Q: What does r2SCAN+rVV10 give for a lone Mg adatom on stepped Pt(111) at the B step (triangular microfacet) (remark: the slab's magnetism may be an artefact)?
A: The total-energy difference, adatom at the base of the step minus adatom on the terrace is -0.688 eV.